First-principles data

When a (11-20)-oriented surface of MgGeN2 [#156] (16.0 Å film) is calculated with vdW-DF-C09, the VBM depth below vacuum is 4.45 eV.
When a free-standing 2D crystal of GeBiSbTe4 [#160] (1 layer) is calculated with HSE (remark: doubtful: the step to a band edge, which was taken from another method's bands, may not hold here), the VBM depth below vacuum is 5.41 eV.
We ran HSE06@PBE on the (100) surface of orthorhombic ZnGeN2 [Pna21] (8.2 Å film) and found that its VBM depth below vacuum is 6.43 eV.
When a (100)-oriented surface of Ge2Si5C [#82] (13.2 Å film) is calculated with SCAN, the VBM depth below vacuum is 5.04 eV.
We ran HSE06@PBE on a (110)-oriented surface of ordered Mg0.5Zn0.5O [#123] (10.6 Å film) and found that its VBM depth below vacuum is 5.87 eV.
We ran rVV10 on a (110)-oriented surface of alpha-LiFeO2-type LiInO2 (9.2 Å film) and found that its VBM depth below vacuum is 5.60 eV.
We ran GGA-PBEsol on a (11-20)-oriented surface of Ga3PAsSb [#156] (6.1 Å film) and found that its VBM depth below vacuum is 5.01 eV.
We ran DFT-LDA on a (11-20)-oriented surface of wurtzite MgTe (9.1 Å film) and found that its VBM depth below vacuum is 6.19 eV.
When a sheet of Sb2SeTe2 [R3m] (3 layers) is calculated with PBE+D3(BJ) (remark: doubtful), the VBM depth below vacuum is 5.25 eV.
When a (100)-oriented surface of ordered GaAs0.8Sb0.2 [#44] (8.1 Å film) is calculated with PBE0@PBE, the VBM depth below vacuum is 5.54 eV.
We ran GGA-PBE on a (11-20)-oriented surface of PbSnSSe [#160] (8.4 Å film) and found that its VBM depth below vacuum is 4.43 eV.
We ran GGA-PBEsol on the (110) surface of SnGe [F-43m] (10.8 Å film, hydrogen-capped) and found that its VBM depth below vacuum is 4.40 eV.
We ran HSE06@PBE on a free-standing 2D crystal of WMoS3Te [#31] (2 layers) (remark: doubtful) and found that its VBM depth below vacuum is 6.03 eV.
When a free-standing 2D crystal of BiSbSeTe2 [#12] (2 layers) is calculated with PBE+D3(BJ), the VBM depth below vacuum is 4.89 eV.
When a (11-20)-oriented surface of BaSrZnAs2 [#156] (8.7 Å film) is calculated with PBE+D3(BJ), the VBM depth below vacuum is 3.68 eV.
We ran GGA-PBE on a (11-20)-oriented surface of Cd4HgSSe4 [#160] (8.6 Å film) and found that its VBM depth below vacuum is 5.57 eV.